Crystal  Space group  System  Theory  Result
As$_3$In$_4$P(11$\bar{2}$0) surface  R$\bar{3}$m, #166  thickness t = 5.9 Å  HSE06  workfunction 4.7 eV
GeMg$_4$N$_8$Sn$_3$  P1, #1  -  PBEsol  V/N 13 Å^3/atom